Simulation summary

## net deposition reaction ZrI$_4$ (g) + 4 SiH$_2$I$_2$ (g) -> ZrSi$_2$ (s) + 2 SiI$_2$ (g) + 8 HI (g)
RPBE//rev-vdW-DF2 results
remark: this method missed its lab check, putting depositions too far uphill
ΔE$_{el}$ for the reaction: 8.02 eV
ΔG$_{rxn}$ (200 °C, each gas at 1 bar): 4.57 eV
ΔG$_{rxn}$ (300 °C, each gas at 1 bar): 3.94 eV
ΔG$_{rxn}$ (400 °C, each gas at 1 bar): 3.31 eV

## reaction Ru(acac)2(CO)2(g) → Ru(s) + 3 C2H4(g) + 6 CO(g) + H2(g), acac: acetylacetonate
RPBE//rev-vdW-DF2 results
remark: this method missed its lab check, putting depositions too far uphill
ΔE$_{el}$ for the reaction: 7.13 eV
ΔG$_{rxn}$ (200 °C, each gas at 1 bar): -0.35 eV
ΔG$_{rxn}$ (300 °C, each gas at 1 bar): -1.73 eV
ΔG$_{rxn}$ (400 °C, each gas at 1 bar): -3.09 eV

## the reaction 1/3 [CuI]3(g) + 1/4 SiH4(g) → Cu(s) + 1/4 SiI4(g) + 1/2 H2(g)
rev-vdW-DF2 results
remark: this method missed its lab check, putting depositions too far uphill
ΔE$_{el}$ for the reaction: -0.56 eV
ΔG$_{rxn}$ (200 °C, each gas at 1 bar): -0.55 eV
ΔG$_{rxn}$ (300 °C, each gas at 1 bar): -0.55 eV
ΔG$_{rxn}$ (400 °C, each gas at 1 bar): -0.55 eV

## reaction WF$_6$(g) + 3/2 N$_2$H$_4$(g) → W(s) + 3/2 N$_2$(g) + 6 HF(g), per W atom deposited
rev-vdW-DF2 results
remark: this method missed its lab check, putting depositions too far uphill
ΔE$_{el}$ for the reaction: 2.44 eV
ΔG$_{rxn}$ (200 °C, each gas at 1 bar): -1.27 eV
ΔG$_{rxn}$ (300 °C, each gas at 1 bar): -1.97 eV
ΔG$_{rxn}$ (400 °C, each gas at 1 bar): -2.67 eV

## reaction Ti(CH3CH(CH3)O)4(g) + 1/2 [AlI3]2(g) + 3/2 H2(g) → TiAl(s) + 2 CH3CH(CH3)OH(g) + 2 CH3C(CH3)O(g) + 3 HI(g)
r²SCAN+rVV10//rev-vdW-DF2 results
remark: this method missed its lab check, putting depositions too far uphill
ΔE$_{el}$ for the reaction: 8.63 eV
ΔG$_{rxn}$ (200 °C, each gas at 1 bar): 5.24 eV
ΔG$_{rxn}$ (300 °C, each gas at 1 bar): 4.59 eV
ΔG$_{rxn}$ (400 °C, each gas at 1 bar): 3.96 eV

## reaction Co(iPr-amd)2(g) + 6 HCHO(g) → Co(s) + 6 C2H2(g) + 4 HCN(g) + 6 CO(g) + 15 H2(g), iPr-amd: N,N'-diisopropylacetamidinate
optB88-vdW//rev-vdW-DF2 results
remark: this method missed its lab check, putting depositions too far uphill
ΔE$_{el}$ for the reaction: 26.29 eV
ΔG$_{rxn}$ (200 °C, each gas at 1 bar): 6.21 eV
ΔG$_{rxn}$ (300 °C, each gas at 1 bar): 2.84 eV
ΔG$_{rxn}$ (400 °C, each gas at 1 bar): -0.58 eV

## reaction Ni(CH2CHCH2)Cp(g) + 7/2 AlH3(N(CH3)3)(g) → NiAl3(s) + 1/2 AlCp(g) + 1/2 CpH(g) + 7/2 N(CH3)3(g) + C2H4(g) + 7/2 H2(g) + CH4(g)
optB88-vdW//rev-vdW-DF2 results
remark: this method missed its lab check, putting depositions too far uphill
ΔE$_{el}$ for the reaction: -2.14 eV
ΔG$_{rxn}$ (200 °C, each gas at 1 bar): -5.38 eV
ΔG$_{rxn}$ (300 °C, each gas at 1 bar): -6.06 eV
ΔG$_{rxn}$ (400 °C, each gas at 1 bar): -6.73 eV

## reaction 2 [AlH(CH3)2]2(g) + 1/3 [CuI]3(g) → CuAl(s) + 2 Al(CH3)3(g) + Al(CH3)2I(g) + 2 H2(g)
r²SCAN+rVV10//rev-vdW-DF2 results
remark: this method missed its lab check, putting depositions too far uphill
ΔE$_{el}$ for the reaction: -0.11 eV
ΔG$_{rxn}$ (200 °C, each gas at 1 bar): -2.02 eV
ΔG$_{rxn}$ (300 °C, each gas at 1 bar): -2.38 eV
ΔG$_{rxn}$ (400 °C, each gas at 1 bar): -2.75 eV

## the reaction Mo((CH3)3CN)2(N(CH3)2)2(g) + Si2H6(g) → MoSi2(s) + (CH3)3CNH2(g) + CH3C(CH2)CH3(g) + 2 CH3NCH2(g) + 7/2 H2(g) + 1/2 N2(g)
RPBE//rev-vdW-DF2 results
remark: this method missed its lab check, putting depositions too far uphill
ΔE$_{el}$ for the reaction: -0.06 eV
ΔG$_{rxn}$ (200 °C, each gas at 1 bar): -4.28 eV
ΔG$_{rxn}$ (300 °C, each gas at 1 bar): -5.06 eV
ΔG$_{rxn}$ (400 °C, each gas at 1 bar): -5.84 eV

## reaction 2 Mo((CH3)3CN)2(N(CH3)2)2(g) + 12 (CH3)3CNH2(g) → Mo2N(s) + 24 CH3CH2CH3(g) + 19/2 N2(g)
rev-vdW-DF2 results
remark: this method missed its lab check, putting depositions too far uphill
ΔE$_{el}$ for the reaction: -4.50 eV
ΔG$_{rxn}$ (200 °C, each gas at 1 bar): -20.42 eV
ΔG$_{rxn}$ (300 °C, each gas at 1 bar): -23.41 eV
ΔG$_{rxn}$ (400 °C, each gas at 1 bar): -26.34 eV

## reaction RuH2(PF3)4(g) + AlH3(N(CH3)3)(g) → RuAl(s) + N(CH3)3(g) + 4 PF3(g) + 5/2 H2(g)
RPBE//rev-vdW-DF2 results
remark: this method missed its lab check, putting depositions too far uphill
ΔE$_{el}$ for the reaction: 0.19 eV
ΔG$_{rxn}$ (200 °C, each gas at 1 bar): -3.89 eV
ΔG$_{rxn}$ (300 °C, each gas at 1 bar): -4.66 eV
ΔG$_{rxn}$ (400 °C, each gas at 1 bar): -5.43 eV

## TiI4(g) + 4/3 NH3(g) -> TiN(s) + 1/6 N2(g) + 4 HI(g)
optB88-vdW//rev-vdW-DF2 results
remark: this method missed its lab check, putting depositions too far uphill
ΔE$_{el}$ for the reaction: 1.91 eV
ΔG$_{rxn}$ (200 °C, each gas at 1 bar): 0.40 eV
ΔG$_{rxn}$ (300 °C, each gas at 1 bar): 0.19 eV
ΔG$_{rxn}$ (400 °C, each gas at 1 bar): -0.03 eV

## the reaction 1/2 [CoCl2]2(g) + 22/3 SiH2Cl2(g) → CoSi2(s) + 2/3 SiCl4(g) + 14/3 SiHCl3(g) + 5 H2(g)
optB88-vdW//rev-vdW-DF2 results
remark: this method missed its lab check, putting depositions too far uphill
ΔE$_{el}$ for the reaction: -3.76 eV
ΔG$_{rxn}$ (200 °C, each gas at 1 bar): -4.55 eV
ΔG$_{rxn}$ (300 °C, each gas at 1 bar): -4.68 eV
ΔG$_{rxn}$ (400 °C, each gas at 1 bar): -4.81 eV

## reaction 13/6 [Al(N(CH3)2)3]2(g) + ZrCl4(g) → ZrAl3(s) + 4/3 AlCl3(g) + 13 CH3NCH2(g) + 13/2 H2(g)
RPBE//rev-vdW-DF2 results
remark: this method missed its lab check, putting depositions too far uphill
ΔE$_{el}$ for the reaction: 16.74 eV
ΔG$_{rxn}$ (200 °C, each gas at 1 bar): 1.15 eV
ΔG$_{rxn}$ (300 °C, each gas at 1 bar): -1.59 eV
ΔG$_{rxn}$ (400 °C, each gas at 1 bar): -4.33 eV

## reaction Ti(N(CH3)2)4(g) + SiH3N(CH3)2(g) → TiSi(s) + HN(CH3)2(g) + 4 CH3NCH2(g) + 3 H2(g)
optB88-vdW//rev-vdW-DF2 results
remark: this method missed its lab check, putting depositions too far uphill
ΔE$_{el}$ for the reaction: 5.45 eV
ΔG$_{rxn}$ (200 °C, each gas at 1 bar): 0.94 eV
ΔG$_{rxn}$ (300 °C, each gas at 1 bar): 0.14 eV
ΔG$_{rxn}$ (400 °C, each gas at 1 bar): -0.67 eV

## reaction Co(CO)4(g) + SiH3N(CH3)2(g) → CoSi(s) + CH3NCH2(g) + 4 CO(g) + 2 H2(g)
rev-vdW-DF2 results
remark: this method missed its lab check, putting depositions too far uphill
ΔE$_{el}$ for the reaction: 2.45 eV
ΔG$_{rxn}$ (200 °C, each gas at 1 bar): -0.97 eV
ΔG$_{rxn}$ (300 °C, each gas at 1 bar): -1.59 eV
ΔG$_{rxn}$ (400 °C, each gas at 1 bar): -2.21 eV

## reaction Mo(N(CH3)2)4(g) + 4 BH3(g) → Mo(s) + 4 BH2N(CH3)2(g) + 2 H2(g)
r²SCAN+rVV10//rev-vdW-DF2 results
remark: this method missed its lab check, putting depositions too far uphill
ΔE$_{el}$ for the reaction: -8.31 eV
ΔG$_{rxn}$ (200 °C, each gas at 1 bar): -8.51 eV
ΔG$_{rxn}$ (300 °C, each gas at 1 bar): -8.59 eV
ΔG$_{rxn}$ (400 °C, each gas at 1 bar): -8.66 eV

## reaction Ir(hfac)(CO)2(g) + 3 O3(g) + 9/2 H2(g) → Ir(s) + CF3CHO(g) + CO2(g) + 3 CO(g) + 3 O2(g) + CH4(g) + H2O(g) + 3 HF(g), hfac: hexafluoroacetylacetonate
RPBE//rev-vdW-DF2 results
remark: this method missed its lab check, putting depositions too far uphill
ΔE$_{el}$ for the reaction: -11.61 eV
ΔG$_{rxn}$ (200 °C, each gas at 1 bar): -14.98 eV
ΔG$_{rxn}$ (300 °C, each gas at 1 bar): -15.77 eV
ΔG$_{rxn}$ (400 °C, each gas at 1 bar): -16.54 eV

## reaction Ni(CH2CHCH2)Cp(g) + SiCl4(g) + 3 H2(g) → NiSi(s) + CpH(g) + CH3CHCH2(g) + 4 HCl(g)
rev-vdW-DF2 results
remark: this method missed its lab check, putting depositions too far uphill
ΔE$_{el}$ for the reaction: 0.97 eV
ΔG$_{rxn}$ (200 °C, each gas at 1 bar): 0.14 eV
ΔG$_{rxn}$ (300 °C, each gas at 1 bar): -0.06 eV
ΔG$_{rxn}$ (400 °C, each gas at 1 bar): -0.26 eV

## reaction 2 Ni(iPr-amd)2(g) + 6 Al(CH3)2Cl(g) → Ni2Al3(s) + 3 Al(CH3)Cl2(g) + 2 HiPr-amd(g) + 2 CH3CHCH2(g) + 2 CH3CCH(g) + 2 CH3CN(g) + 7/2 C2H2(g) + 2 HCN(g) + 12 H2(g), HiPr-amd: N,N'-diisopropylacetamidine, iPr-amd: N,N'-diisopropylacetamidinate
rev-vdW-DF2 results
remark: this method missed its lab check, putting depositions too far uphill
ΔE$_{el}$ for the reaction: 19.14 eV
ΔG$_{rxn}$ (200 °C, each gas at 1 bar): 2.84 eV
ΔG$_{rxn}$ (300 °C, each gas at 1 bar): 0.08 eV
ΔG$_{rxn}$ (400 °C, each gas at 1 bar): -2.70 eV

## deposition reaction Ni(CO)$_4$ + 2 O$_2$ → Ni + 4 CO$_2$ (solid Ni, all other species gaseous)
r²SCAN+rVV10//rev-vdW-DF2 results
remark: this method missed its lab check, putting depositions too far uphill
ΔE$_{el}$ for the reaction: -9.96 eV
ΔG$_{rxn}$ (200 °C, each gas at 1 bar): -10.05 eV
ΔG$_{rxn}$ (300 °C, each gas at 1 bar): -10.10 eV
ΔG$_{rxn}$ (400 °C, each gas at 1 bar): -10.14 eV

## reaction 3 Mo((CH3)3CN)2(N(CH3)2)2(g) + SiHCl3(g) → Mo3Si(s) + 6 CH3C(CH2)CH3(g) + 6 CH3NCH2(g) + 5 H2(g) + 3 N2(g) + 3 HCl(g)
r²SCAN+rVV10//rev-vdW-DF2 results
remark: this method missed its lab check, putting depositions too far uphill
ΔE$_{el}$ for the reaction: 14.11 eV
ΔG$_{rxn}$ (200 °C, each gas at 1 bar): -1.53 eV
ΔG$_{rxn}$ (300 °C, each gas at 1 bar): -4.32 eV
ΔG$_{rxn}$ (400 °C, each gas at 1 bar): -7.11 eV

## the reaction 1/2 [ScCl3]2(g) + 5/4 SiH3Cl(g) → ScSi(s) + 1/4 SiHCl3(g) + 7/2 HCl(g)
r²SCAN+rVV10//rev-vdW-DF2 results
remark: this method missed its lab check, putting depositions too far uphill
ΔE$_{el}$ for the reaction: 3.98 eV
ΔG$_{rxn}$ (200 °C, each gas at 1 bar): 2.88 eV
ΔG$_{rxn}$ (300 °C, each gas at 1 bar): 2.66 eV
ΔG$_{rxn}$ (400 °C, each gas at 1 bar): 2.44 eV

## reaction Pt(acac)2(g) + 6/5 (CH3)2NNH2(g) → Pt(s) + 6/5 CH3NCH2(g) + 12/5 C2H2(g) + 6/5 HCN(g) + 4 CO(g) + 29/5 H2(g), acac: acetylacetonate
RPBE//rev-vdW-DF2 results
remark: this method missed its lab check, putting depositions too far uphill
ΔE$_{el}$ for the reaction: 11.13 eV
ΔG$_{rxn}$ (200 °C, each gas at 1 bar): 0.53 eV
ΔG$_{rxn}$ (300 °C, each gas at 1 bar): -1.28 eV
ΔG$_{rxn}$ (400 °C, each gas at 1 bar): -3.10 eV